Simulation summary

| crystal | space group | system | functional | remark | result |
|---|---|---|---|---|---|
| Y3PdIn5 | P-62m | ε = +1.5% along [1-100], all other strain components zero | PET-MAD-S 1.6 (machine-learned potential) | - | ΔE vs. the undeformed cell 2.099 meV per atom; uniaxial stress (tension positive) 1.904 GPa |
| C4Cl3CoO4Si | R3 | -0.75% [11-20] uniaxial strain | CHGNet 0.3.0+D3(BJ) (machine-learned potential) | - | ΔE vs. the undeformed cell -0.067 meV per atom; uniaxial stress (tension positive) -0.009 GPa |
| Rb2CaMgSb2 | P-4m2 | -1% [001] uniaxial strain | DFT-PBEsol | - | ΔE vs. the undeformed cell 0.309 meV per atom; uniaxial stress (tension positive) -0.260 GPa |
| Mg2FeH6 | Fm-3m | +6.75% shear, axes [110] and [001] | DFT-r2SCAN | - | ΔE vs. the undeformed cell 6.527 meV per atom; σ_shear 4.339 GPa |
| chalcopyrite CuGaS2 | I-42d | ε = +1.5% along [100], all other strain components zero | DFT-HSE06 | doubtful: two programs disagree under PBEsol | ΔE vs. the undeformed cell 1.226 meV per atom |
| Ni2SiO4 spinel | - | biaxially strained by +2% in the (001) plane | MACE-MPA-0 (machine-learned potential) | - | ΔE vs. the undeformed cell 9.171 meV per atom; mean biaxial stress (tension positive) 7.303 GPa |
| hexagonal InGaO3 | P63/mmc | +1.5% shear strain between [1-100] and [0001] | SOGGA | - | ΔE vs. the undeformed cell 0.752 meV per atom; σ_shear 1.389 GPa |
| LaPtIn4Ga2 | P4/mmm | +3% biaxial strain in the (001) plane | PET-OMat-S (machine-learned potential) | - | ΔE vs. the undeformed cell 9.682 meV per atom; mean biaxial stress (tension positive) 2.277 GPa |
| Zn3CdHgSeTe4 | Pm | -1.5% [010] uniaxial strain | Stillinger-Weber (force field) | - | ΔE vs. the undeformed cell 1.016 meV per atom; uniaxial stress (tension positive) -0.730 GPa |
| K2SrCd2Te4 | C2/m | biaxially strained by -1.6% in the (010) plane | PET-OMat-S (machine-learned potential) | - | ΔE vs. the undeformed cell 2.086 meV per atom; mean biaxial stress (tension positive) -0.563 GPa |
| PtCo4Ni3 | Pmm2 | (010) plane strained biaxially by +2%, remaining dimensions unchanged | EAM (force field) | - | ΔE vs. the undeformed cell 10.37 meV per atom; mean biaxial stress (tension positive) 6.929 GPa |
| W5Co | Cmmm | -2.25% [100] uniaxial strain | DFT-HSE06 | doubtful | ΔE vs. the undeformed cell 10.17 meV per atom; uniaxial stress (tension positive) -9.201 GPa |
| TiS3 | P21/m | +3.6% shear, axes [100] and [010] | DFT (LDA) | - | ΔE vs. the undeformed cell 1.997 meV per atom; σ_shear 1.081 GPa |
| CdO | Fm-3m | biaxially strained by -1% in the (110) plane | PET-MAD-S 1.6 (machine-learned potential) | - | ΔE vs. the undeformed cell 1.797 meV per atom; mean biaxial stress (tension positive) -2.221 GPa |
| Fe5Pt4Ni | P4/mmm | +0.75% [001] uniaxial strain | DFT-r2SCAN | doubtful | ΔE vs. the undeformed cell 0.435 meV per atom |
| NdGaO3 | Pnma | +1% biaxial strain in the (001) plane | MACE-MPA-0 (machine-learned potential) | - | ΔE vs. the undeformed cell 1.930 meV per atom; mean biaxial stress (tension positive) 2.543 GPa |